At the r2SCAN level, Cu2Cd3Ge4S12(101) (I-4) shows a surface energy of 0.52 J/m². According to r²SCAN+rVV10, the (211) surface of KInTe2 (I4/mcm) has a surface energy of 0.37 J/m². At the r2SCAN level, Pd2CuAl(221) (Fm-3m) shows a surface energy of 1.72 J/m². At the r2SCAN level, the (001) surface of Ta2NiRhB2 (Pmn21) (no spin) shows a surface energy of 3.05 J/m². At the r2SCAN level, Ti2CoAl2Si(010) (Cmcm) shows a surface energy of 1.84 J/m². At the RPBE level, Ag2Au8Al(112) (C2/m) (remark: perhaps lowered by a distortion) shows a surface energy of 0.55 J/m². According to r²SCAN+rVV10, the (01-12) surface of 1T-MoS2 (P-3m1) (remark: perhaps lowered by a distortion) has a surface energy of 0.27 J/m². At the r²SCAN+U level, Rh2WO6(210) (P4_2/mnm) (remark: may be polar) shows a surface energy of 1.61 J/m². According to r²SCAN+rVV10, Yb4Mg2Sb2S3(01-13) (P-3m1) has a surface energy of 0.57 J/m². At the r2SCAN level, K2Hf3Pd9P7(10-10) (P-6) shows a surface energy of 0.80 J/m². At the r2SCAN level, LaIn7Ga16N24(13-1) (Pm) shows a surface energy of 1.61 J/m². According to r2SCAN, the (0001) surface of Ti2HgBC (R-3m) has a surface energy of 0.98 J/m². According to r2SCAN, Sc2Zr3CoNi4Sn5(111) (C2) has a surface energy of 1.82 J/m². According to r2SCAN, Mo3Zn2N(211) (P4_132) has a surface energy of 2.27 J/m². At the r²SCAN+rVV10 level, LiSr3AlSb2Se2(10-17) (R3m) shows a surface energy of 0.50 J/m². According to r2SCAN, the (101) surface of Cd15SnGe8Si8P32 (P-4) (remark: may be polar) has a surface energy of 0.70 J/m². According to r2SCAN, Na2CaCl4(100) (Pbam) has a surface energy of 0.26 J/m². According to r²SCAN+rVV10, tantalum oxytriiodide(21-30) (P6_3/mcm) has a surface energy of 0.11 J/m². According to r2SCAN, Ir2PtGe7(111) (I4/mmm) has a surface energy of 0.70 J/m². At the r2SCAN level, the (110) surface of Sc3WRu4 (P4/mmm) shows a surface energy of 2.43 J/m². At the r2SCAN level, the (100) surface of Cs4Na2Gd2H3F9 (Pm-3m) shows a surface energy of 0.34 J/m². According to r2SCAN, Hf3VC3N(100) (I4_132) has a surface energy of 1.65 J/m². According to r2SCAN, TiSi8N12(100) (P2_1/m) has a surface energy of 2.37 J/m². According to PBEsol, Zr4NiGe(101) (I422) (no spin) has a surface energy of 1.90 J/m².